* single interstitial Mo atom in a-GeS2, +1 charge state, Fermi level at the middle of the gap, averaged over supercells using the most stable site in each: HSE06 on r2SCAN geometries (remark: not checked against measurements; a learned potential made the glass; the guest binds to a flaw of the glass in some cells) solution energy (against a free Mo atom) -5.23 eV
* Al1 N1 Ti2 (P63/mmc), platinum at the aluminum position: RPBE on r2SCAN geometries (remark: not checked against measurements) solution energy (against bulk Pt and bulk Al) -0.72 eV
* Mo2C (dimolybdenum carbide) (Pbcn), palladium at the molybdenum position: RPBE on r2SCAN geometries (remark: not checked against measurements) solution energy (against bulk Pd and bulk Mo) 1.51 eV
* N3 Nb4 (I4/mmm), potassium at the niobium position, most stable of the symmetry-inequivalent sites, chemical-potential limits from the pure elements or the onset of spontaneous vacancies, other compounds neglected: RPBE on r2SCAN geometries (remark: not checked against measurements) solution energy (Nb-rich, K from bulk K) 4.30 eV, solution energy (N-rich, K from bulk K) 2.93 eV
* TiSi (Pnma), Al on Si's site, rich limits set by the pure elements or spontaneous vacancies, ignoring other compounds: r2SCAN (remark: not checked against measurements) solution energy (Ti-rich, Al from bulk Al) -0.73 eV, solution energy (Si-rich, Al from bulk Al) 0.88 eV
* VSi2 (vanadium disilicide) (P6222), B bound to the Si vacancy, 5 Si and 5 V around B, counting Si vacancy formation relative to pure Si, B chemical potential set by its α-rhombohedral phase: r2SCAN+rVV10 on rescaled r2SCAN geometries (remark: not checked against measurements) solution energy (without zero-point energy) 1.32 eV
* VN (vanadium mononitride) (P-6m2), sodium at the vanadium position, chemical-potential range limited by precipitation of the pure elements or by vacancies forming spontaneously, without other compounds as competing phases: r2SCAN (remark: not checked against measurements; a structure wasn't relaxed in its final electronic state) solution energy (V-rich, Na from bulk Na) 5.21 eV, solution energy (N-rich, Na from bulk Na) 2.50 eV
* N6 Ta5 (P63/mcm), interstitial gallium atom: PBEsol on r2SCAN geometries (remark: not checked against measurements) solution energy (against bulk Ga) 2.95 eV